[r2SCAN ΔSCF] anatase titanium(IV) oxide in I41/amd, no. 141, interstitial H paired with an O vacancy, charge +1, atom: Ti with 6 O at 1.91 to 2.02 Å, 4.3 Å from the defect (remark: such values missed their lab check, which had only other elements; the H fills the vacancy): ΔEB(Ti 2p) relative to the perfect crystal = 0.17 eV, initial-state Ti 2p binding-energy shift with respect to the pristine crystal = 0.20 eV, final-state contribution to the Ti 2p core-level shift relative to the perfect crystal = -0.03 eV
[LAK ΔSCF on r2SCAN geometries] metal-insulator-metal stack of monoclinic (010) HfO2 with (001) TiN electrodes, Ti atom (bonded to 5 N at 2.02 to 2.20 Å and 1 F at 2.17 Å; bonded to the added F; in the electrode's outer plane) at F on O's site (2.1 Å into the monoclinic HfO2(010) from the electrode's outer plane) in a stack (remark: atoms' shifts narrowly missed their lab check; one small model of the interface; the stack has a lower, rebuilt form; includes a wider rearrangement of the stack; atoms move off their sites): change in the same atom's Ti 2p binding energy on introducing the defect = -0.12 eV
[r2SCAN ΔSCF] amorphous HfO2 and amorphous SiO2 between TiN(001) electrodes with 1.7 more O per nm², Ti atom (bonded to 5 N at 2.00 to 2.14 Å and 1 H at 2.22 Å; bonded to the added H; in the electrode's outer plane against the amorphous HfO2) at H on O's site (2.1 Å into the amorphous HfO2 from the electrode's outer plane) in a stack (remark: atoms' shifts narrowly missed their lab check; one small model of the interface): change in the same atom's Ti 2p binding energy on introducing the defect = -0.30 eV
[r2SCAN ΔSCF] amorphous Al2O3 film with TiN(001) top and bottom electrodes and 5.2 × 10¹⁴ cm⁻² of extra oxygen, Ti atom (bonded to 1 H at 1.98 Å and 5 N at 2.02 to 2.17 Å; bonded to the added H; in the electrode's outer plane) at H on O's site (1.8 Å into the amorphous Al2O3 from the electrode's outer plane) in a stack (remark: atoms' shifts narrowly missed their lab check; one small model of the interface; the stack has a lower, rebuilt form): change in the same atom's Ti 2p binding energy on introducing the defect = -0.48 eV
[r2SCAN ΔSCF] stack of ZrO2 (monoclinic, (010) orientation) between TiN(001) electrodes with its oxygen content raised by 5.5 atoms/nm², Ti atom (bonded to 2 O at 1.81 to 2.21 Å and 4 N at 2.06 to 2.22 Å; 2.2 Å from the defect's centre; in the electrode's outer plane) at an N vacancy (in the electrode's outer plane) in a stack (remark: atoms' shifts narrowly missed their lab check; one small model of the interface; includes a wider rearrangement of the stack; atoms move off their sites): change in the same atom's Ti 2p binding energy on introducing the defect = -0.53 eV
[LAK ΔSCF on r2SCAN geometries] monoclinic HfO2(001) between Ti3AlC(001) electrodes, Ti atom (bonded to 1 H at 2.03 Å, 2 C at 2.10 to 2.11 Å and 2 Al at 2.80 to 2.96 Å; bonded to the added H; 4.1 Å into the electrode from the electrode's outer plane) at interstitial H (4.1 Å into the electrode from the electrode's outer plane) in a stack (remark: atoms' shifts narrowly missed their lab check; one small model of the interface; the stack's own moments are left out): change in the same atom's Ti 2p binding energy on introducing the defect = -0.04 eV
[LAK ΔSCF on r2SCAN geometries] orthorhombic Hf0.5Zr0.5O2 sandwiched between two TiN(111) electrodes with 5.6 extra O/nm², Ti atom (bonded to 3 N at 2.06 to 2.14 Å, 1 C at 2.08 Å and 2 O at 2.14 to 2.23 Å; bonded to the added C; in the electrode's outer plane that the polarization points towards) at interstitial C (1.4 Å outside the electrode's outer plane that the polarization points towards) in a stack (remark: atoms' shifts narrowly missed their lab check; one small model of the interface; the oxide has a head-to-head domain wall; includes a wider rearrangement of the stack): change in the same atom's Ti 2p binding energy on introducing the defect = -0.06 eV
[r2SCAN ΔSCF] beta-trisilicon tetranitride in P63/m, no. 176, interstitial H paired with substitutional Ti on the Si site, charge -1, atom: Ti with 1 H at 1.73 Å and 4 N at 1.91 to 1.99 Å, part of the defect (remark: such values missed their lab check, which had only other elements): Ti 2p XPS chemical shift vs. Ti on the Si site (q = 0) = -1.07 eV, initial-state component of the Ti 2p XPS chemical shift, referenced to titanium substituting for silicon in the 0 charge state = -0.96 eV, final-state component of the Ti 2p CLS (vs. Ti_Si with q = 0) = -0.11 eV
[HSE06 ΔSCF on r2SCAN geometries] m-hafnium dioxide, interstitial Ti, charge +2, atom: Ti with 6 O at 1.93 to 2.50 Å and 2 Hf at 2.53 Å, part of the defect (remark: such values missed their lab check, which had only other elements; the ground state's spin is unsure): Ti 2p XPS chemical shift vs. Ti on the Hf site (q = 0) = -3.49 eV
[r2SCAN ΔSCF] amorphous SiO2 film with TiN(001) top and bottom electrodes and 1.7 × 10¹⁴ cm⁻² of extra oxygen, Ti atom (bonded to 5 N at 2.06 to 2.17 Å and 1 H at 2.09 Å; bonded to the added H; in the electrode's outer plane) at interstitial H (2.0 Å into the amorphous SiO2 from the electrode's outer plane) in a stack (remark: atoms' shifts narrowly missed their lab check; one small model of the interface): change in the same atom's Ti 2p binding energy on introducing the defect = 0.18 eV